Calculated properties

crystal, method, result
"WSe2 (dopant: Nb, doping density: 10^20.7/cm³, growth: 1100 °C at anion share 0.6)", HSE06 defect energies with mass action, log10 of the free hole concentration p in cm⁻³ 20.70; solid solubility as log10(atoms/cm³) 21.03; dopant chemical potential relative to saturation -0.228 eV
Si_(1−x)Ge_x (x = 20%) doped with 10^18.8 cm⁻³ Ga and grown at 600 °C, VASP (PBEsol with hybrid band edges), log10 of the free hole concentration p in cm⁻³ 18.74; dopant chemical potential relative to saturation -0.0698 eV